Crystal, Space group, Method, Energy of formation [eV/atom]
F6FeRbSc, "C2, monoclinic", r2SCAN+U, -3.42